DFT results

MoReS2Se2, sheet, +1.5% uniaxial strain in its plane, at right angles to a shortest lattice vector
functional: rSCAN
remark: doubtful
vacuum work function: 4.95 eV

NiO, 2D sheet
functional: DFT (LDA)
vacuum work function: 5.30 eV